Calculated properties

According to PBEsol, Au substituting for Pd in Ti6PdIn [Pm-3] (1 in 4) has an energy of substitution of -0.27 eV. According to r²SCAN+rVV10, Pt substituting for Au (site 1 of 3) in ScAu3O6 [P-1] (1 in 9) has an energy of substitution of -0.54 eV. According to vdW-DF-cx, an aluminum dopant on a magnesium site (AlMg) in Mg₂NiCu₃ [R-3m] (1 out of 8) (remark: doubtful: it includes the strain energy of another functional's geometry) has an energy of substitution of -0.06 eV. According to r²SCAN+D3(BJ), a germanium dopant on an aluminum site (GeAl) in sodalite-type Sr₄Al₆O₁₂S (1 out of 12) has an energy of substitution of 5.99 eV. According to optPBE-vdW, Sn substituting for Pb (site 3 of 4) in MgPb7Se8 [P-1] (1 in 14) (remark: doubtful: it includes the strain energy of another functional's geometry) has an energy of substitution of 0.26 eV. At the LDA level, Ga substituting for B (next to 1 As and 3 P) in Al3B3P4As2 [Cm] (1 in 6) (remark: doubtful: it includes the strain energy of another functional's geometry) shows an energy of substitution of -1.16 eV. According to PBEsol, P substituting for As in Y6MnAs2 [P31m] (1 in 6) has an energy of substitution of 0.02 eV. At the MS-B86bl level, Mo substituting for Pd in L12 PdCu3 [Pm-3m] (1 in 8) (remark: doubtful: it includes the strain energy of another functional's geometry) shows an energy of substitution of 2.23 eV. At the PET-OMAD-S (machine-learned potential) level, a sodium dopant on a titanium site (NaTi) in Ti₂AlN [P6₃/mmc] (1 out of 16) shows an energy of substitution of 3.30 eV. At the r2SCAN level, In substituting for Si (13-fold site) in Zr5Si4 [P63/mcm] (1 in 16) shows an energy of substitution of 1.19 eV. At the r2SCAN level, a magnesium dopant on a tin site (MgSn) in RuSn₂ [I4/mcm] (1 out of 16) shows an energy of substitution of -0.03 eV. According to PBEsol, a gallium dopant on an indium site (GaIn) in Ni₉InSb₂ [P4/mmm] (1 out of 4) has an energy of substitution of -0.79 eV. According to PET-OMat-S (machine-learned potential), a lithium dopant on a silicon site (LiSi) in Ru₂Si [Pnma] (1 out of 8) has an energy of substitution of 2.47 eV. At the HSE06 level, a gold dopant on a zinc site (AuZn) in SrIrZn₂ [P6₃/mmc] (1 out of 16) (remark: doubtful: the cells may differ in a second way, such as a distortion that only some of them made, so their differences needn't come from the stated change) shows an energy of substitution of 0.07 eV. According to HSE06, an antimony dopant on a germanium site (SbGe) in Mo₄GaGeC₂ [P-6m2] (1 out of 4) has an energy of substitution of 0.89 eV. According to r2SCAN, a cobalt dopant on an iron site (CoFe) (site 2 of 4) in TaNb₂Fe₈Al [P3m1] (1 out of 24) has an energy of substitution of -0.15 eV. According to r²SCAN+SOC, In substituting for Mg in Mg2Pt9Ag [P4/mmm] (1 in 8) (remark: doubtful: it includes the strain energy of another functional's geometry) has an energy of substitution of 0.96 eV. According to LDA, Ag substituting for Zn (site 1 of 4) in Hg3Zn4Te7 [Cm] (1 in 12) (remark: doubtful: it includes the strain energy of another functional's geometry) has an energy of substitution of 0.97 eV. At the r²SCAN+rVV10 level, Sr substituting for La in tetragonal LaVO4 [I41/amd] (1 in 6) shows an energy of substitution of 4.58 eV. According to HSE06, Y substituting for Ba in Ba2SrS3 [P-3m1] (1 in 18) (remark: doubtful: it includes the strain energy of another functional's geometry) has an energy of substitution of 0.66 eV. At the r²SCAN+SOC level, a calcium dopant on a mercury site (CaHg) in zinc-blende mercury(II) selenide [F-43m] (1 out of 16) shows an energy of substitution of -3.25 eV. At the HSE06 level, a zirconium dopant on an yttrium site (ZrY) in YAuSi [P6₃mc] (1 out of 8) shows an energy of substitution of 1.23 eV. At the r2SCAN level, a zirconium dopant on a molybdenum site (ZrMo) in A15 Mo₃Sn (1 out of 24) shows an energy of substitution of -0.77 eV. At the SevenNet-l3i5 (machine-learned potential) level, a vanadium dopant on a platinum site (next to 3 Pt and 3 Te) in mitrofanovite Pt₃Te₄ (1 out of 12) shows an energy of substitution of 0.39 eV.